First-principles data

compound; symmetry; case; functional; result
CrB-type NiZr; -; (001) face, 10.2 Å slab; PBE; "mean nearest-neighbour distance 2.592 Å; extent of the slab's atomic coordinates along the surface normal 7.989 Å; minimum distance between any two atoms 2.566 Å"
GaAlO3; R32; F substituting for O (site 2 of 2), 16.7% F; r2SCAN; "lattice constant a 5.068 Å; c-axis length 13.52 Å; avg. dopant–NN distance (4 neighbors) 2.188 Å; relative change in volume per atom 8.992 %"
Al3As4Ga3P2; P3m1; silicon-for-gallium substitution (site 1 of 3), Si doping level: 11.1%; PBE; "calculated widest gap in the density of states around E_F 0.631 eV; calculated HOMO-LUMO gap 0.000 eV"
MoW; Cmmm; -; r2SCAN; density of electronic states g(E) within roughly 0.2 eV on either side of the Fermi level 0.477 states/eV per atom